DFT results

the gas-phase reaction Cu(OAc)2 → Cu(OAc) + OAc
functional: a collision-limit estimate on ωB97M-V//PBE0-D3(BJ)
remark: not checked against measurements
log10 of the upper-bound first-order rate constant (s⁻¹) in the high-pressure limit at 200 °C: -18.9
log10 of the upper-bound first-order rate constant (s⁻¹) in the high-pressure limit at 300 °C: -12.1
log10 of the upper-bound first-order rate constant (s⁻¹) in the high-pressure limit at 400 °C: -7.4